Simulation summary

Nb2Pt, thin (101)-oriented layer, thickness ~12 Å, V replacing the outermost Nb atoms
functional: HSE12s
density of states N(E) averaged over approximately E_F ± 0.2 eV: 0.637 states/eV per atom
spin polarisation in the vicinity of the Fermi level: -2.42 %
largest local spin magnetic moment μ_spin: 2.485 Bohr magnetons

rhombohedral Mn5Al8, Li-for-Al substitution (next to 7 Al and 5 Mn), 1 out of 16
functional: HSE06
remark: doubtful: it includes the strain energy of another functional's geometry
substitution energy: 0.1 eV